Calculated properties

amorphous ternary oxide containing indium and zinc in a mole ratio of 1 to 3, Zn atom (bonded to 4 O; 3.74 Å from the defect) at an O vacancy holding two H (charge 0; as two H on metals; the missing O was bonded to 3 In and 1 Zn; nearest metals In at 1.7 Å, Zn at 2.3 Å, In at 2.4 Å, In at 2.7 Å and In at 3.6 Å); LAK on r2SCAN geometries (remark: such values missed their lab check; a learned potential made the glass; the sign means little, as η is near 1); ⁶⁷Zn NQCC (C_Q): -23.0 MHz